Computed values

When an In atom (bonded to 3 C, and to O of the surface) of intact adsorbed InEt3 on a-InGaZnO4 with OH coverage of 6.9 nm⁻² (coverage 0.86 per nm²) is calculated with r2SCAN ΔSCF on r2SCAN+rVV10 geometries (remark: its lab check passed, but had no case like this; one small patch, and a learned potential made the glass; the surface is metastable, as it has a lower form; its calibration, in a metal, may not carry over), the binding energy Eb of the indium 3d5/2 level with respect to the vacuum level of the surface without adsorbates (calibrated to one measured line) is 448.36 eV.